DFT results

Formula; System; Theory; Remark; Result
O vacancy with added N near the amorphous ZrO2/amorphous SiO2 interface; z = 0.3 Å into amorphous ZrO2, with z = 0 at interface 1; HISS; "one site in one model; the same calculation in HSE06 missed its lab check"; (+1/-1) charge transition level above the VBM of amorphous ZrO2 2.27 eV
V_O near the a-ZrO2/a-Al2O3 interface; z = 5.4 Å into amorphous ZrO2, with z = 0 at interface 1; TASK; "one site in one model; the glass itself may hold the carrier; a lower structure may be missing; the same calculation in HSE06 missed its lab check"; (+2/0) charge transition level above the VBM of amorphous ZrO2 3.68 eV